Simulation summary

Mn3Ge5 (P-4n2), (001) surface; r²SCAN; molecular H2O adsorption energy (DFT, r2SCAN) -0.65 eV
Mg3Hg2Se5 (C2), neutral Se vacancy, Se-rich; r²SCAN+rVV10; E_f 2.36 eV
iron(III) titanate (Fe2TiO5) (C2/c, no. 15), (11-2) slab; r²SCAN; E_surf 0.99 J m-2
CeMn2Ge4O12 (P4/nbm, no. 125), Cl in an interstitial position (Cl_i); r²SCAN+U; binding energy Eb of one inserted Cl atom -1.80 eV; ΔV_rel(Cl_i) 4.0 Å3; total magnetic moment of the cell with one extra Cl atom relative to the pristine cell 1 Bohr magnetons
USb2O6 (C2/m, no. 12); r²SCAN+D4; total magnetic moment per atom 0.00 μB/atom
Y6AgS4 (Cmcm); r²SCAN; mass density 5.01 g/cm3; formation energy ΔEcp relative to the most competing phases -7 meV atom⁻¹; E_coh per atom 5.32 eV per atom; N(EF) 0.50 per eV per atom
HfGeTe4 (Cmc2_1, no. 36), scheme: MBD-FI, parts: layers; HSE06+MBD-FI; E_exf (HSE06+MBD-FI) 21.2 meV/Å²
rock-salt yttrium monotelluride; r²SCAN; mass density 6.14 g/cm3; E_coh per atom 4.72 eV per atom; N(EF) 0.574 per eV per atom
LiHf4N5 (310) (I4/m, no. 87); r²SCAN; E_surf 1.54 J m-2
PSe (Pbcn, no. 60); r²SCAN+D4; mass density 3.78 g/cm3; formation energy ΔEcp relative to the most competing phases 74 meV atom⁻¹
full-Heusler Sr2AuBi (331); r²SCAN+rVV10; E_surf 0.67 J m-2
B2 LaTl (110); r²SCAN; E_surf 0.78 J m-2
lanthanum yttrium sulfide (LaYS3) (P2_1/m, no. 11); r²SCAN; mass density 4.49 g/cm3; formation energy ΔEcp relative to the most competing phases -2 meV atom⁻¹; E_coh per atom 5.86 eV per atom
CuMnTiS4 (Imma, no. 74); r²SCAN; formation energy per atom -1.08 eV per atom
La2C2Se (C2/c, no. 15); HSE; formation energy per atom -1.06 eV per atom
NbFeBe (Imma, no. 74); r²SCAN; G 92 GPa; Young's modulus of elasticity 232 GPa